First-principles data

Task: estimate the PBEsol result for randomly placed Al atoms on Ir sites in IrAl (Pm-3m) (11.8 per 100 lattice sites, or 24% of the Ir sites) (remark: a cell changed shape, which a film might not allow).
Answer: typical distance from Ir to the nearest Ir 2.89 Å, typical distance from Ir to the nearest Al 2.55 Å and typical distance from Al to the nearest Al 2.67 Å